Computed values

| Formula | Space group | System | Theory | Result |
|---|---|---|---|---|
| Ca-Cu-Al compound CaCuAl | #139 | neutral native Cu interstitial, 30-atom supercell, elemental reference states | PET-OMat-S (machine-learned potential) | defect formation enthalpy ΔHf 0.48 eV |
| Au-Cu-Sn compound AuCu4Sn3 | #25 | Pt dopant on an Au site, 1 out of 4 | DFT-PBEsol | energy of substitution 0.22 eV |